DFT results

r²SCAN predicts that ScSb (space group P63/mmc) (started as NiAs type) has a D(E) averaged from about 0.2 eV below to about 0.2 eV above EF of 0.188 states/eV per atom, a Fermi velocity averaged over the Fermi surface of 4.916 10⁵ m/s, a polycrystalline shear modulus in the Voigt-Reuss-Hill approximation of 43.63 GPa, an E_VRH of 108.5 GPa, an energy relative to the rock-salt phase of 2.73 meV atom⁻¹ and a polycrystalline Poisson's ratio ν (Hill average) of 0.243.
HISS gives hexagonal TlErS₂ (space group P6₃/mmc) a calculated electronic band gap of 0.00 eV.
r²SCAN gives rhombohedral ordered Rb₁.₅KLi₀.₅As (space group R3̄m) a formation energy per atom of -0.50 eV/atom.
LDA gives trigonal HfMo₂Si₂C₅ (space group P3m1) (remark: doubtful: it includes the strain energy of another functional's geometry) a formation energy per atom of 0.11 eV/atom.
r²SCAN predicts that orthorhombic ordered Ti₄Sn₀.₅Ge₀.₅N₂O (space group Imm2) has a D(E) averaged from about 0.4 eV below to about 0.4 eV above EF of 0.501 states/eV per atom.
rev-vdW-DF2 predicts that trigonal Hf₂Zr₂NbS₁₀ (space group P3m1) (under 1.5 GPa pressure) has a D(E) averaged from about 0.4 eV below to about 0.4 eV above EF of 0.216 states/eV per atom.
SevenNet-0 (machine-learned potential) gives MgZr2Pt4Zn (space group R3m) (R3m order with 25% unlike pairs) a V/N of 17.5 Å3/atom.
HSE06 gives In3Ga4AlAs8 (space group Pm) an onset energy of strong light absorption (abs. coeff. 10/μm) of 2.512 eV, an optical reflectance for 589 nm light of 32.40 %, an index of refraction at 589 nm of 3.623, an extinction coefficient at 589 nm of 0.256, an index of refraction at 193 nm of 1.585 and an extinction coefficient at 193 nm of 2.851.
r²SCAN gives trigonal zinc monoxide (space group P3m1) an onset energy of strong light absorption (abs. coeff. 10/μm) of 3.049 eV, an optical reflectance for 589 nm light of 12.51 %, an index of refraction at 589 nm of 2.038, an extinction coefficient at 589 nm of 0.297, an index of refraction at 193 nm of 2.011 and an extinction coefficient at 193 nm of 0.402. In experiments on ZnO (zincite, P63mc), the refractive index is 2.013 (at 589 nm).
SevenNet-0 (machine-learned potential) gives orthorhombic ordered Na₀.₇₅Li₀.₂₅S (space group Amm2) (remark: doubtful: it relaxed to a cell whose proportions differ from the given one's by over 8%) a V/N of 23.8 Å3/atom.
LDA gives SrSiF (space group R-3m) a polycrystalline shear modulus in the Voigt-Reuss-Hill approximation of 44.11 GPa, an E_VRH of 110.4 GPa, a polycrystalline Poisson's ratio ν (Hill average) of 0.251, a polycrystalline longitudinal elastic wave velocity vl of 5.820 km/s and an aggregate shear-wave velocity VS of 3.355 km/s.
LDA predicts that TiF3Cl (space group Pm-3m) (remark: doubtful: the run may have ended in a false, metastable or unconverged electronic or spin state) has a D(E) averaged from about 0.2 eV below to about 0.2 eV above EF of 1.318 states/eV per atom.